Meep, on r2SCAN+U with the gap of HSE06 gives MnMgF6 (R-3, No. 148) (gap: HSE06, wavelength: 226, period: 91, width: 27, height: 137) a WGP extinction ratio at 226 nm of 1.3 dB and a wire grid polarizer transmission (226 nm) of 93 %.